[r2SCAN] CsBaInF6 (Imma): formation energy = -3.32 eV per atom
[r2SCAN+U] Nd4V5Si4O22 (P-1): formation energy = -3.17 eV per atom
[r2SCAN] Ba4Mg3Au (P4/mmm): formation energy = -0.21 eV per atom
[r2SCAN] Sc4Ru3Ag (R-3m): formation energy = -0.54 eV per atom
[r2SCAN+rVV10] KCuOsBr6 (P312): formation energy = -0.60 eV per atom
[r2SCAN] Mg4Ag2In5 (P2/m): formation energy = -0.14 eV per atom
[r2SCAN] Er5Ru19P12 (P-62m): formation energy = -0.94 eV per atom
[r2SCAN] MgF2 (magnesium fluoride) (Imma): formation energy = -3.67 eV per atom [measured: MgF2 (P42/mnm): formation enthalpy -263.5 kcal/mol (single crystal, 298 K)]
[r2SCAN+rVV10] Bi2MnSe4 (manganese bismuth selenide) (C2/m): formation energy = -0.53 eV per atom
[r2SCAN] SrCuScTeS2 (Cmcm): formation energy = -1.61 eV per atom
[r2SCAN] CrCoRh (Cmcm): formation energy = 0.06 eV per atom
[r2SCAN] Sc3Ag9Zn2 (Immm): formation energy = -0.09 eV per atom
[r2SCAN] Y3Ag2Ge4 (C2/m): formation energy = -0.65 eV per atom
[r2SCAN] NbAg4Zn5 (P4/mmm): formation energy = -0.05 eV per atom
[r2SCAN] Ti3GeO (Cmcm): formation energy = -1.54 eV per atom
[r2SCAN] MnV2S4 (C2/m): formation energy = -1.20 eV per atom